Calculated properties

formula & system & method & remark & saddle-point energy with respect to the gaseous reactant [eV] \\
\hline
reaction HCOOH* → HCO* + OH* on Ru(0001) precovered with 1.9 (Cp) per nm² & 1.59 nm² cell & RPBE//rev-vdW-DF2 & any barrier to entering the layer is left out; a reactant or product has no intact minimum & 0.49 \\